DFT results

[DFT-PBEsol] FePd3 (P4/mmm, #123) (remark: not the ground state): Drude plasma energy (in the basal plane) = 7.131 eV, Drude plasma energy (along c) = 5.037 eV, resistivity times mean free path, ρλ (mean over directions) = 7.266 10⁻¹⁶ Ω m², resistivity times mean free path, ρλ (in the basal plane) = 5.788 10⁻¹⁶ Ω m², resistivity times mean free path, ρλ (along c) = 14.84 10⁻¹⁶ Ω m², Poisson's ratio (Hill average) = 0.327
[DFT-PBEsol] SrPb2Si2 (P-3m1), on the lattice of SrAl2Si2 (remark: doubtful): Drude plasma energy (in the basal plane) = 3.929 eV, Drude plasma energy (along c) = 6.396 eV, resistivity times mean free path, ρλ (along c) = 9.364 10⁻¹⁶ Ω m²
[DFT-PBEsol] NiPd (P-3m1, #164): Drude plasma energy (in the basal plane) = 6.008 eV, Drude plasma energy (along c) = 5.522 eV, resistivity times mean free path, ρλ (mean over directions) = 5.750 10⁻¹⁶ Ω m², resistivity times mean free path, ρλ (in the basal plane) = 5.340 10⁻¹⁶ Ω m², resistivity times mean free path, ρλ (along c) = 6.789 10⁻¹⁶ Ω m², Poisson's ratio (Hill average) = 0.369
[DFT-PBEsol] CoCu (P4/nmm): Drude plasma energy (in the basal plane) = 6.607 eV, Drude plasma energy (along c) = 5.725 eV, resistivity times mean free path, ρλ (mean over directions) = 6.200 10⁻¹⁶ Ω m², resistivity times mean free path, ρλ (in the basal plane) = 5.502 10⁻¹⁶ Ω m², resistivity times mean free path, ρλ (along c) = 8.311 10⁻¹⁶ Ω m², Poisson's ratio (Hill average) = 0.321